First-principles data

Task: estimate the r²SCAN+rVV10 result for the band of the rock of SiH3 bonded to Si (mixed with the motion of the slab's own bonds; 2 modes per cell) at the reacting site after the step SiH3Cl(g) → SiH3* + Cl* (at two bonded surface atoms (bare Si and bare Si)) on otherwise H-covered Si(110) (1.3 nm² cell) (remark: the product may have lower forms).
Answer: harmonic wavenumber of the band's lowest mode 522 cm-1 and harmonic wavenumber of the band's highest mode 540 cm-1